Within r2SCAN+rVV10, NpBr₄F (I4/m, tetragonal) is found to have an electron mass (in the ab plane) of 9.5 m_e and an electron mass (along c) of 20 m_e.

Zn₂MgCs₂Se₄ (C2/m, monoclinic) was studied in r2SCAN+rVV10, where its electron mass (along b) equals 0.22 m_e, its electron mass (normal to the bc plane) equals 0.24 m_e and its electron mass (along c) equals 0.27 m_e.

In experiments on SnSe2 (trigonal, P-3m1), the electron mass is 2.9 m_e (density-of-states). Within r2SCAN+rVV10, 4H-stannic selenide is found to have an electron mass (in the ab plane) of 0.29 m_e and an electron mass (along c) of 0.37 m_e.

beta-thorium chloride was studied in r2SCAN+rVV10, where its electron mass (in the ab plane) equals 14 m_e and its electron mass (along c) equals 30 m_e.

Within r2SCAN+rVV10, PaLa₂Na₂Se₆ (C2/m, monoclinic) is found to have an electron mass (at 18° from the normal to the bc plane) of 2.1 m_e, an electron mass (along b) of 2.8 m_e and an electron mass (at 18° from c) of 3.2 m_e.

La₂PN (P2/c, monoclinic) was studied in r2SCAN, where its electron mass (at 3° from the normal to the ab plane) equals 0.30 m_e, its electron mass (at 3° from a) equals 0.91 m_e and its electron mass (along b) equals 1.4 m_e.

Within r2SCAN+U, β'-Mo₉O₂₆ is found to have an electron mass (normal to the ab plane) of 0.14 m_e, an electron mass (along a) of 1.1 m_e and an electron mass (along b) of 5.0 m_e.

LiAgPdF6 (P-31c) was studied in r2SCAN, where its electron mass (in the ab plane) equals 9.1 m_e and its electron mass (along c) equals 2.7 m_e.

Ce2ThO6 (I4/mmm) was studied in r2SCAN, where its electron mass (in the ab plane) equals 12 m_e.

Within r2SCAN+rVV10, Sc₆CoBr₁₀ (P1̄, triclinic) is found to have an electron mass (at 3° from a) of 24 m_e.

dipotassium hexabromoniobate (P2₁/c, monoclinic) was studied in r2SCAN+rVV10, where its electron mass (at 11° from the normal to the ab plane) equals 3.0 m_e, its electron mass (along b) equals 4.4 m_e and its electron mass (at 11° from a) equals 4.9 m_e.

In₃AgTe₄ (P4̄m2, tetragonal) was studied in r2SCAN+rVV10, where its electron mass (in the ab plane) equals 0.23 m_e and its electron mass (along c) equals 0.20 m_e.